{"compound": "Hf9Ni11", "space_group": "I4/m", "system": "geometry optimized at the r²SCAN level", "method": "r2SCAN + Boltzmann transport with a constant mean free path", "remark": "not checked against measurements", "transverse orbital magnetoresistance ratio averaged over three axes for field times mean free path of 100 T nm [%]": 4.5, "transverse orbital magnetoresistance ratio averaged over three axes for field times mean free path of 1000 T nm [%]": 110, "longitudinal orbital magnetoresistance Δρ/ρ at Bℓ = 100 T nm, averaged over three axes [%]": 2.1, "longitudinal orbital magnetoresistance Δρ/ρ at Bℓ = 1000 T nm, averaged over three axes [%]": 34}
{"compound": "L12 LuGa3", "system": "geometry optimized at the r²SCAN level", "method": "r2SCAN + Boltzmann transport with a constant mean free path", "remark": "not checked against measurements", "transverse orbital magnetoresistance ratio averaged over three axes for field times mean free path of 100 T nm [%]": 1.5, "transverse orbital magnetoresistance ratio averaged over three axes for field times mean free path of 1000 T nm [%]": 37, "longitudinal orbital magnetoresistance Δρ/ρ at Bℓ = 100 T nm, averaged over three axes [%]": 1.1, "longitudinal orbital magnetoresistance Δρ/ρ at Bℓ = 1000 T nm, averaged over three axes [%]": 23}
{"compound": "YGe3", "space_group": "Cmcm", "system": "r2SCAN structure, axes c < a < b", "method": "r2SCAN + Boltzmann transport with a constant mean free path", "remark": "not checked against measurements", "transverse orbital magnetoresistance ratio averaged over three axes for field times mean free path of 100 T nm [%]": 3.2, "transverse orbital magnetoresistance ratio averaged over three axes for field times mean free path of 1000 T nm [%]": 63, "longitudinal orbital magnetoresistance Δρ/ρ at Bℓ = 100 T nm, averaged over three axes [%]": 1.7, "longitudinal orbital magnetoresistance Δρ/ρ at Bℓ = 1000 T nm, averaged over three axes [%]": 29}
{"compound": "V3S", "space_group": "I-42m", "system": "r2SCAN structure", "method": "LAK + Boltzmann transport with a constant mean free path", "remark": "not checked against measurements", "transverse orbital magnetoresistance ratio averaged over three axes for field times mean free path of 100 T nm [%]": 1.6, "transverse orbital magnetoresistance ratio averaged over three axes for field times mean free path of 1000 T nm [%]": 56, "longitudinal orbital magnetoresistance Δρ/ρ at Bℓ = 100 T nm, averaged over three axes [%]": 1.1, "longitudinal orbital magnetoresistance Δρ/ρ at Bℓ = 1000 T nm, averaged over three axes [%]": 40}
{"compound": "LaAu", "space_group": "Pnma", "system": "r2SCAN-relaxed structure, b < c < a", "method": "HSE06 + Boltzmann transport with a constant mean free path", "remark": "not checked against measurements", "transverse orbital magnetoresistance ratio averaged over three axes for field times mean free path of 100 T nm [%]": 5.0, "transverse orbital magnetoresistance ratio averaged over three axes for field times mean free path of 1000 T nm [%]": 110, "longitudinal orbital magnetoresistance Δρ/ρ at Bℓ = 100 T nm, averaged over three axes [%]": 2.2, "longitudinal orbital magnetoresistance Δρ/ρ at Bℓ = 1000 T nm, averaged over three axes [%]": 27}
{"compound": "RhGa3", "space_group": "Cmcm", "system": "r²SCAN meta-GGA geometry, axes labelled b, c, a from longest to shortest", "method": "HSE06 + Boltzmann transport with a constant mean free path", "remark": "not checked against measurements", "transverse orbital magnetoresistance ratio averaged over three axes for field times mean free path of 100 T nm [%]": 1.1, "transverse orbital magnetoresistance ratio averaged over three axes for field times mean free path of 1000 T nm [%]": 38, "longitudinal orbital magnetoresistance Δρ/ρ at Bℓ = 100 T nm, averaged over three axes [%]": 0.63, "longitudinal orbital magnetoresistance Δρ/ρ at Bℓ = 1000 T nm, averaged over three axes [%]": 16}
{"compound": "LiMg2Tl", "space_group": "Fm-3m", "system": "geometry optimized at the r²SCAN level", "method": "PBEsol + Boltzmann transport with a constant mean free path", "remark": "not checked against measurements; the lattice has imaginary phonons at 295 K in one or more functionals", "transverse orbital magnetoresistance ratio averaged over three axes for field times mean free path of 100 T nm [%]": 2.6, "transverse orbital magnetoresistance ratio averaged over three axes for field times mean free path of 1000 T nm [%]": 78, "longitudinal orbital magnetoresistance Δρ/ρ at Bℓ = 100 T nm, averaged over three axes [%]": 1.7, "longitudinal orbital magnetoresistance Δρ/ρ at Bℓ = 1000 T nm, averaged over three axes [%]": 32}
{"compound": "La2PI2", "space_group": "P-3m1", "system": "geometry optimized at the r²SCAN level", "method": "r2SCAN + Boltzmann transport with a constant mean free path", "remark": "not checked against measurements; without dispersion, so weakly bound layers or chains may lie too far apart", "transverse orbital magnetoresistance ratio averaged over three axes for field times mean free path of 100 T nm [%]": 0.52, "transverse orbital magnetoresistance ratio averaged over three axes for field times mean free path of 1000 T nm [%]": 34, "longitudinal orbital magnetoresistance Δρ/ρ at Bℓ = 100 T nm, averaged over three axes [%]": 0.20, "longitudinal orbital magnetoresistance Δρ/ρ at Bℓ = 1000 T nm, averaged over three axes [%]": 14}
{"compound": "Lu6Ni2Sn", "space_group": "Immm", "system": "r2SCAN structure, axes a < b < c", "method": "r2SCAN + Boltzmann transport with a constant mean free path", "remark": "not checked against measurements", "transverse orbital magnetoresistance ratio averaged over three axes for field times mean free path of 100 T nm [%]": 3.9, "transverse orbital magnetoresistance ratio averaged over three axes for field times mean free path of 1000 T nm [%]": 93, "longitudinal orbital magnetoresistance Δρ/ρ at Bℓ = 100 T nm, averaged over three axes [%]": 1.5, "longitudinal orbital magnetoresistance Δρ/ρ at Bℓ = 1000 T nm, averaged over three axes [%]": 24}
{"compound": "Heusler ScAu2In", "system": "geometry optimized at the r²SCAN level", "method": "LAK + Boltzmann transport with a constant mean free path", "remark": "not checked against measurements", "transverse orbital magnetoresistance ratio averaged over three axes for field times mean free path of 100 T nm [%]": 1.5, "transverse orbital magnetoresistance ratio averaged over three axes for field times mean free path of 1000 T nm [%]": 43, "longitudinal orbital magnetoresistance Δρ/ρ at Bℓ = 100 T nm, averaged over three axes [%]": 1.1, "longitudinal orbital magnetoresistance Δρ/ρ at Bℓ = 1000 T nm, averaged over three axes [%]": 15}
{"compound": "ZrGeTe", "space_group": "P4/nmm", "system": "geometry optimized at the r²SCAN level", "method": "PBEsol + Boltzmann transport with a constant mean free path", "remark": "not checked against measurements", "transverse orbital magnetoresistance ratio averaged over three axes for field times mean free path of 100 T nm [%]": 3.4, "transverse orbital magnetoresistance ratio averaged over three axes for field times mean free path of 1000 T nm [%]": 120, "longitudinal orbital magnetoresistance Δρ/ρ at Bℓ = 100 T nm, averaged over three axes [%]": 2.7, "longitudinal orbital magnetoresistance Δρ/ρ at Bℓ = 1000 T nm, averaged over three axes [%]": 56}
{"compound": "hcp Tl", "system": "geometry optimized at the r²SCAN level", "method": "r2SCAN + Boltzmann transport with a constant mean free path", "remark": "not checked against measurements", "transverse orbital magnetoresistance ratio averaged over three axes for field times mean free path of 100 T nm [%]": 1.4, "transverse orbital magnetoresistance ratio averaged over three axes for field times mean free path of 1000 T nm [%]": 29, "longitudinal orbital magnetoresistance Δρ/ρ at Bℓ = 100 T nm, averaged over three axes [%]": 0.66, "longitudinal orbital magnetoresistance Δρ/ρ at Bℓ = 1000 T nm, averaged over three axes [%]": 12}
{"compound": "half-Heusler MgAuSn", "space_group": "F-43m", "system": "r2SCAN structure", "method": "PBEsol + Boltzmann transport with a constant mean free path", "remark": "not checked against measurements", "transverse orbital magnetoresistance ratio averaged over three axes for field times mean free path of 100 T nm [%]": 0.65, "transverse orbital magnetoresistance ratio averaged over three axes for field times mean free path of 1000 T nm [%]": 23, "longitudinal orbital magnetoresistance Δρ/ρ at Bℓ = 100 T nm, averaged over three axes [%]": 0.72, "longitudinal orbital magnetoresistance Δρ/ρ at Bℓ = 1000 T nm, averaged over three axes [%]": 19}
{"compound": "η-MgZn2", "space_group": "P63/mmc", "system": "geometry optimized at the r²SCAN level", "method": "LAK + Boltzmann transport with a constant mean free path", "remark": "not checked against measurements", "transverse orbital magnetoresistance ratio averaged over three axes for field times mean free path of 100 T nm [%]": 4.2, "transverse orbital magnetoresistance ratio averaged over three axes for field times mean free path of 1000 T nm [%]": 100, "longitudinal orbital magnetoresistance Δρ/ρ at Bℓ = 100 T nm, averaged over three axes [%]": 1.6, "longitudinal orbital magnetoresistance Δρ/ρ at Bℓ = 1000 T nm, averaged over three axes [%]": 24}
{"compound": "Ti3Rh5", "space_group": "Pbam", "system": "r2SCAN cell and atomic positions, with b > a > c", "method": "LAK + Boltzmann transport with a constant mean free path", "remark": "not checked against measurements", "transverse orbital magnetoresistance ratio averaged over three axes for field times mean free path of 100 T nm [%]": 2.1, "transverse orbital magnetoresistance ratio averaged over three axes for field times mean free path of 1000 T nm [%]": 43, "longitudinal orbital magnetoresistance Δρ/ρ at Bℓ = 100 T nm, averaged over three axes [%]": 0.88, "longitudinal orbital magnetoresistance Δρ/ρ at Bℓ = 1000 T nm, averaged over three axes [%]": 16}
{"compound": "Hf2Si", "space_group": "I4/mcm", "system": "geometry optimized at the r²SCAN level", "method": "r2SCAN + Boltzmann transport with a constant mean free path", "remark": "not checked against measurements", "transverse orbital magnetoresistance ratio averaged over three axes for field times mean free path of 100 T nm [%]": 2.4, "transverse orbital magnetoresistance ratio averaged over three axes for field times mean free path of 1000 T nm [%]": 63, "longitudinal orbital magnetoresistance Δρ/ρ at Bℓ = 100 T nm, averaged over three axes [%]": 0.86, "longitudinal orbital magnetoresistance Δρ/ρ at Bℓ = 1000 T nm, averaged over three axes [%]": 15}
{"compound": "Mg2Rh", "space_group": "I4/mmm", "system": "geometry optimized at the r²SCAN level", "method": "r2SCAN + Boltzmann transport with a constant mean free path", "remark": "not checked against measurements", "transverse orbital magnetoresistance ratio averaged over three axes for field times mean free path of 100 T nm [%]": 0.48, "transverse orbital magnetoresistance ratio averaged over three axes for field times mean free path of 1000 T nm [%]": 18, "longitudinal orbital magnetoresistance Δρ/ρ at Bℓ = 100 T nm, averaged over three axes [%]": 0.20, "longitudinal orbital magnetoresistance Δρ/ρ at Bℓ = 1000 T nm, averaged over three axes [%]": 9.0}
{"compound": "CaPb", "space_group": "P4/mmm", "system": "geometry optimized at the r²SCAN level", "method": "HSE06 + Boltzmann transport with a constant mean free path", "remark": "not checked against measurements; the lattice has imaginary phonons at 295 K in one or more functionals", "transverse orbital magnetoresistance ratio averaged over three axes for field times mean free path of 100 T nm [%]": 1.3, "transverse orbital magnetoresistance ratio averaged over three axes for field times mean free path of 1000 T nm [%]": 29, "longitudinal orbital magnetoresistance Δρ/ρ at Bℓ = 100 T nm, averaged over three axes [%]": 0.38, "longitudinal orbital magnetoresistance Δρ/ρ at Bℓ = 1000 T nm, averaged over three axes [%]": 9.4}
{"compound": "YRhIn", "space_group": "P-62m", "system": "geometry optimized at the r²SCAN level", "method": "r2SCAN with spin–orbit coupling + Boltzmann transport with a constant mean free path", "remark": "not checked against measurements", "transverse orbital magnetoresistance ratio averaged over three axes for field times mean free path of 100 T nm [%]": 3.1, "transverse orbital magnetoresistance ratio averaged over three axes for field times mean free path of 1000 T nm [%]": 55, "longitudinal orbital magnetoresistance Δρ/ρ at Bℓ = 100 T nm, averaged over three axes [%]": 1.8, "longitudinal orbital magnetoresistance Δρ/ρ at Bℓ = 1000 T nm, averaged over three axes [%]": 29}
{"compound": "HfVSi", "space_group": "P4/nmm", "system": "geometry optimized at the r²SCAN level", "method": "HSE06 + Boltzmann transport with a constant mean free path", "remark": "not checked against measurements", "transverse orbital magnetoresistance ratio averaged over three axes for field times mean free path of 100 T nm [%]": 1.1, "transverse orbital magnetoresistance ratio averaged over three axes for field times mean free path of 1000 T nm [%]": 26, "longitudinal orbital magnetoresistance Δρ/ρ at Bℓ = 100 T nm, averaged over three axes [%]": 0.22, "longitudinal orbital magnetoresistance Δρ/ρ at Bℓ = 1000 T nm, averaged over three axes [%]": 5.3}
{"compound": "La2InSi2", "space_group": "Pbam", "system": "r2SCAN cell and atomic positions, with b > a > c", "method": "PBEsol + Boltzmann transport with a constant mean free path", "remark": "not checked against measurements", "transverse orbital magnetoresistance ratio averaged over three axes for field times mean free path of 100 T nm [%]": 2.8, "transverse orbital magnetoresistance ratio averaged over three axes for field times mean free path of 1000 T nm [%]": 50, "longitudinal orbital magnetoresistance Δρ/ρ at Bℓ = 100 T nm, averaged over three axes [%]": 1.2, "longitudinal orbital magnetoresistance Δρ/ρ at Bℓ = 1000 T nm, averaged over three axes [%]": 20}
{"compound": "BaAlGeF", "space_group": "P4/nmm", "system": "geometry optimized at the r²SCAN level", "method": "HSE06 + Boltzmann transport with a constant mean free path", "remark": "not checked against measurements; it may really have a gap in this method", "transverse orbital magnetoresistance ratio averaged over three axes for field times mean free path of 100 T nm [%]": 7.5, "transverse orbital magnetoresistance ratio averaged over three axes for field times mean free path of 1000 T nm [%]": 220, "longitudinal orbital magnetoresistance Δρ/ρ at Bℓ = 100 T nm, averaged over three axes [%]": 4.8, "longitudinal orbital magnetoresistance Δρ/ρ at Bℓ = 1000 T nm, averaged over three axes [%]": 34}
{"compound": "CaNi2As2", "space_group": "I4/mmm", "system": "r2SCAN structure", "method": "LAK + Boltzmann transport with a constant mean free path", "remark": "not checked against measurements", "transverse orbital magnetoresistance ratio averaged over three axes for field times mean free path of 100 T nm [%]": 0.73, "transverse orbital magnetoresistance ratio averaged over three axes for field times mean free path of 1000 T nm [%]": 22, "longitudinal orbital magnetoresistance Δρ/ρ at Bℓ = 100 T nm, averaged over three axes [%]": 0.19, "longitudinal orbital magnetoresistance Δρ/ρ at Bℓ = 1000 T nm, averaged over three axes [%]": 7.1}
{"compound": "RuSb", "space_group": "Pnma", "system": "r²SCAN geometry, b < a < c setting", "method": "HSE06 + Boltzmann transport with a constant mean free path", "remark": "not checked against measurements", "transverse orbital magnetoresistance ratio averaged over three axes for field times mean free path of 100 T nm [%]": 0.85, "transverse orbital magnetoresistance ratio averaged over three axes for field times mean free path of 1000 T nm [%]": 28, "longitudinal orbital magnetoresistance Δρ/ρ at Bℓ = 100 T nm, averaged over three axes [%]": 0.41, "longitudinal orbital magnetoresistance Δρ/ρ at Bℓ = 1000 T nm, averaged over three axes [%]": 13}